DFT results

wurtzite AlN in P6₃mc, Cr_Al defect, charge -2, spin 5/2, about C3v symmetry, nucleus: Al with 4 N at 1.82 to 1.92 Å, 3.0 Å from the atom with the most spin, mean of 3 alike by HSE06 hybrid DFT (remark: the isotropic part lacks core polarization) → isotropic ²⁷Al hyperfine coupling a 1.72 MHz, axial ²⁷Al hyperfine coupling b (A∥ = a + 2b) 0.54 MHz
θ-Al₂O₃ in C2/m, V_O–Si_Al center, charge 0, spin 1/2, on the Al site with 4 O at a mean 1.77 Å and the O site with 3 Al at a mean 1.79 Å, about C1 symmetry, nucleus: Al with 3 O at 1.81 to 1.87 Å and 1 Si at 2.45 Å, 2.99 Å from the atom with the most spin by HSE06 hybrid DFT (remark: the isotropic part lacks core polarization) → isotropic ²⁷Al hyperfine coupling a 46.5 MHz, axial ²⁷Al hyperfine coupling b (A∥ = a + 2b) 17.8 MHz